First-principles data

Crystal; Symmetry; Theory; Remark; K0 [GPa]
tetragonal CaCuGeSi2; I4mm, no. 107; PBEsol; -; 85
tetragonal MgAgZn2; P4/mmm, no. 123; SevenNet-0 (machine-learned potential); -; 60
tetragonal Ba2Sr2In3GaAl4; I4mm, no. 107; PBEsol; -; 33
tetragonal CsBaP; P4/nmm, no. 129; PET-OMat-S+D3(BJ) (machine-learned potential); -; 16
cubic TiNbRu2; Fm-3m, no. 225; PET-OMAD-S (machine-learned potential); -; 225
cubic FeVF6; Fm-3m, no. 225; PET-OMat-S (machine-learned potential); not the ground state; 103
CaGa2S2Se2; Cccm; HSE12; -; 39
monoclinic Rb3AlGa2O6; C2/m, no. 12; MACE-MPA-0 (machine-learned potential); -; 102
tetragonal LuFeNO; P4/mmm, no. 123; PET-OMat-S (machine-learned potential); -; 157
Ti2Ta2Ru; I4/mmm; PBEsol; -; 189
monoclinic Cd4Br3Cl5; Pm, no. 6; LDA; -; 36
Cs3RbC4N4; Fmm2; PBEsol; -; 13